Computed values

1. HfTi5In6 (Immm, no. 71): r2SCAN meta-GGA smallest titanium–titanium separation d_min 2.97 angstrom, smallest indium–indium separation d_min 2.98 angstrom, Hf–Ti nearest-neighbor distance 3.02 angstrom
2. Pd3BiP (Imma): r2SCAN meta-GGA Pd–P nearest-neighbor distance 2.34 angstrom, Pd–Bi nearest-neighbor distance 2.92 angstrom
3. CaSc6Se8 (Fm-3m, no. 225): r2SCAN meta-GGA Sc–Se nearest-neighbor distance 2.74 angstrom, Ca–Se nearest-neighbor distance 2.84 angstrom
4. HfGa (Cmcm, no. 63): r2SCAN meta-GGA smallest gallium–gallium separation d_min 2.50 angstrom, Hf–Ga nearest-neighbor distance 2.77 angstrom
5. Rb2Ag2MgCl6 (R-3m): r2SCAN+rVV10 Ag–Cl nearest-neighbor distance 2.45 angstrom, Mg–Cl nearest-neighbor distance 2.49 angstrom, Rb–Cl nearest-neighbor distance 3.33 angstrom
6. RbTl2Ga3F12 (R-3m, no. 166): r2SCAN meta-GGA Ga–F nearest-neighbor distance 1.83 angstrom, Tl–F nearest-neighbor distance 2.59 angstrom, Rb–F nearest-neighbor distance 2.77 angstrom
7. ScTi2Ir9 (P4/mmm, no. 123): r2SCAN meta-GGA Ti–Ir nearest-neighbor distance 2.69 angstrom, smallest iridium–iridium separation d_min 2.71 angstrom, Sc–Ir nearest-neighbor distance 2.74 angstrom
8. Ca2InVO6 (P2_1/c, no. 14): r2SCAN meta-GGA V–O nearest-neighbor distance 1.88 angstrom, In–O nearest-neighbor distance 2.14 angstrom, Ca–O nearest-neighbor distance 2.32 angstrom
9. Li2MgHfSe4 (P2/m): r2SCAN meta-GGA Hf–Se nearest-neighbor distance 2.66 angstrom, Mg–Se nearest-neighbor distance 2.71 angstrom, Li–Se nearest-neighbor distance 2.72 angstrom
10. C24H16Cl4Hg2N6 (P-1, no. 2): r2SCAN+rVV10 C–H nearest-neighbor distance 1.08 angstrom, C–N nearest-neighbor distance 1.33 angstrom, Hg–Cl nearest-neighbor distance 2.38 angstrom
11. Rb3Li2GaF9 (P-3m1, no. 164): r2SCAN meta-GGA Ga–F nearest-neighbor distance 1.91 angstrom, Li–F nearest-neighbor distance 2.08 angstrom, Rb–F nearest-neighbor distance 2.85 angstrom
12. NiCu5Zn4 (P4/mmm, no. 123): r2SCAN meta-GGA Ni–Cu nearest-neighbor distance 2.45 angstrom, Cu–Zn nearest-neighbor distance 2.49 angstrom